First-principles data

Q: What does PET-OMat-S (machine-learned potential) give for Fe3Co2 [P-3m1]?
A: The atomic volume is 12.8 Å3/atom.

Q: What does PET-OMat-S (machine-learned potential) give for MnFePb2 [P4/mmm] (remark: doubtful: it relaxed to a cell whose proportions differ from the given one's by over 8%)?
A: The elastic tensor component C11 is 61.66 GPa, the elastic tensor component C12 is 75.45 GPa, the elastic tensor component C13 is 59.29 GPa, the elastic tensor component C33 is 78.63 GPa and the elastic tensor component C44 is 2.48 GPa.